First-principles data

Calculations on a neutral vacancy on the silver sublattice in CaAgBi [Cmc2_1] (24-atom cell, from the pure elements) with vdW-DF2 (remark: doubtful: it includes the strain energy of another functional's geometry) yield a defect formation energy of -0.32 eV.
With r2SCAN, we obtain for the (100) facet of In4SbTe3 [I4/mmm] (6.1 Å film) a density of states within about 0.2 eV of the Fermi level of 0.270 states/eV per atom.
Calculations on a neutral native copper interstitial in AuCu6Sn5 [P-6m2] (36-atom cell, from the pure elements) with r2SCAN yield a defect formation energy of -0.75 eV.
With HSE06, we obtain for ordered ScIn0.5Ga2Al0.5As4 [Pm] an energy of mixing from In3Ga4AlAs8 and Sc3Ga4AlAs8 in the Pm structure of 6.702 meV/atom.